First-principles data

Within detailed balance with unit sticking on r2SCAN+rVV10//rev-vdW-DF2, CH3NCH2 adsorbed on Mo(321) (remark: the same calculation in rev-vdW-DF2 missed its lab check on binding energies) is found to have a log10 of the desorption rate constant in s⁻¹ (200 °C) of -13.4, a log10 of the desorption rate constant in s⁻¹ (300 °C) of -8.1 and a log10 of the desorption rate constant in s⁻¹ (400 °C) of -4.3.